Calculated properties

r2SCAN gives CoGa₂Al₆ (1 1 0) [Immm] (d_slab = 13.5 Å) an E_vac − E_F of 4.3 eV.

SG4 predicts that a Bi atom occupying a Ge lattice site in CuTiGe [I4/mmm] (1/18 substitution) (remark: doubtful: it includes the strain energy of another functional's geometry) has a substitutional energy of 1.9 eV.

r2SCAN+SOC gives IrSn₂ (3 1 1) [Fm-3m] (d_slab = 7.7 Å) a surface energy per unit area of 1.2 J/m^2.

r2SCAN predicts that the (110) surface of RhCu2Al3 [P4/mmm] (10.7 Å film) has a nearest-neighbor distance averaged over all atoms of 2.527 Å, an extent of the slab's atomic coordinates along the surface normal of 8.680 Å and a minimum atomic pair distance r_min of 2.456 Å.